First-principles data

Calculations on Cr8Mo (I4/mmm) with PBEsol yield a bulk elastic modulus of 279 GPa.

Calculations on Ba3SrMg4Ag4 (Amm2) with PET-OMat-S (machine-learned potential) yield a bulk elastic modulus of 23 GPa.

Calculations on HgSSeZn (Cm) with Stillinger-Weber (force field) yield a bulk elastic modulus of 70 GPa.

Calculations on InAlGa2P3Sb (Pm) with MACE-MPA-0+D3(BJ) (machine-learned potential) yield a bulk elastic modulus of 75 GPa.

Calculations on K2MgSnTe4 (I-42m) with PET-OMat-S+D3(BJ) (machine-learned potential) yield a bulk elastic modulus of 21 GPa.

Calculations on Br2Cl3Tl5 (C2/m) with PET-OMat-S (machine-learned potential) yield a bulk elastic modulus of 14 GPa.

With MACE-MPA-0 (machine-learned potential), we obtain for Co5Al6 (Immm) a bulk elastic modulus of 166 GPa.

Calculations on Ag3AuIn2Ni6 (P3m1) with r2SCAN yield a bulk elastic modulus of 125 GPa.

Calculations on CuPtW (P4/nmm) with PET-OMat-S (machine-learned potential) yield a bulk elastic modulus of 216 GPa.

With PET-MAD-S 1.6 (machine-learned potential), we obtain for BaIrGe (P213) a bulk elastic modulus of 79 GPa.

Calculations on pyrochlore In2Ir2O7 with SevenNet-l3i5 (machine-learned potential) yield a bulk elastic modulus of 179 GPa.

Calculations on Pd2NiAu (R-3m) with EAM (force field) yield a bulk elastic modulus of 171 GPa.